r²SCAN run on triclinic barium bismuth ruthenium oxide Ba3Bi2RuO9 (space group P-1) finished: one-dimensional rms displacement of Ba atoms at 298 K = 0.100 Å, one-dimensional rms displacement of Bi atoms at 298 K = 0.075 Å, one-dimensional rms displacement of Ru atoms at 298 K = 0.062 Å, one-dimensional rms displacement of O atoms at 298 K = 0.125 Å
r²SCAN run on Rb2GeSi3O9 (space group P63/m) finished: centroid of the Rb-projected phonon DOS = 92 cm^-1, centroid of the Ge-projected phonon DOS = 285 cm^-1, centroid of the Si-projected phonon DOS = 597 cm^-1, centroid of the O-projected phonon DOS = 515 cm^-1
r2SCAN+U and HSE06 run on CoRhF6 (space group P-1) finished: static εr = 5.9
r2SCAN+SOC run on hexagonal ordered W0.25Mo0.75S2 (space group P-6m2) (remark: The undoped crystal's own electrons and holes change the coefficient by 10 μV/K or more up to 10¹⁸ per cm³ at 900 K, and the second set's often at heavier doping and lower temperature too. Those values hang on the gap, and on giving electrons and holes the same relaxation time. r2SCAN usually makes a gap too narrow) finished: S_undoped(600 K) = -141 μV/K, S_undoped(900 K) = -72 μV/K